Stillinger-Weber (force field) predicts that Hg$_6$SSe$_4$Te (No. 156) has a shear modulus (Hill average) of 17.71 GPa, a Young's modulus (Hill average) of 47.64 GPa, an elastic constant C11 of 75.20 GPa, an elastic constant C12 of 39.08 GPa, an elastic constant C13 of 37.34 GPa and an elastic constant C33 of 82.18 GPa.